Computed values

When fluorite-type NiSi₂ (-1.5% isotropic strain within the (001) plane) is calculated with WC, the wavenumber of the lowest-lying optical phonon at the Brillouin zone centre (negative if imaginary) is 314.8 cm⁻¹.

When AgH (P63mc) is calculated with PBEsol, the wavenumber of the lowest-lying optical phonon at the Brillouin zone centre (negative if imaginary) is 56.52 cm⁻¹.

We ran PET-OMat-S (machine-learned potential) on tetragonal Sc₂Zn (I4/mmm, No. 139) and found that its wavenumber of the lowest-lying optical phonon at the Brillouin zone centre (negative if imaginary) is 144.9 cm⁻¹.

When tetragonal Sc₄HfCd₅ (P4/mmm, No. 123) is calculated with PBEsol, the wavenumber of the lowest-lying optical phonon at the Brillouin zone centre (negative if imaginary) is 51.82 cm⁻¹.

We ran N12 on Zr2CrAg (P4/mmm) and found that its wavenumber of the lowest-lying optical phonon at the Brillouin zone centre (negative if imaginary) is 70.26 cm⁻¹.

We ran SevenNet-l3i5 (machine-learned potential) on cubic HfNi₄Hg (F-43m, No. 216) and found that its wavenumber of the lowest-lying optical phonon at the Brillouin zone centre (negative if imaginary) is 86.82 cm⁻¹.

We ran PET-MAD-S 1.6 (machine-learned potential) on SnGe4SeTe4 (I4/mmm) and found that its wavenumber of the lowest-lying optical phonon at the Brillouin zone centre (negative if imaginary) is -97.57 cm⁻¹.

When hexagonal Pd₃InSn₂ (P6/mmm, No. 191) is calculated with PBEsol, the wavenumber of the lowest-lying optical phonon at the Brillouin zone centre (negative if imaginary) is 47.68 cm⁻¹.

We ran PBEsol on tetragonal Ta₄PdCu (P4/mmm, No. 123) and found that its wavenumber of the lowest-lying optical phonon at the Brillouin zone centre (negative if imaginary) is 54.04 cm⁻¹.

When Cu2HgIn2Se5 (Cm) is calculated with MACE-MPA-0+D3(BJ) (machine-learned potential), the wavenumber of the lowest-lying optical phonon at the Brillouin zone centre (negative if imaginary) is 22.32 cm⁻¹.

We ran SevenNet-0 (machine-learned potential) on monoclinic Sr₂Nb₂O₇ (C2/m, No. 12) and found that its wavenumber of the lowest-lying optical phonon at the Brillouin zone centre (negative if imaginary) is 85.00 cm⁻¹.

We ran MACE-MPA-0 (machine-learned potential) on rhombohedral Co₄Fe (R-3m, No. 166) and found that its wavenumber of the lowest-lying optical phonon at the Brillouin zone centre (negative if imaginary) is 68.76 cm⁻¹.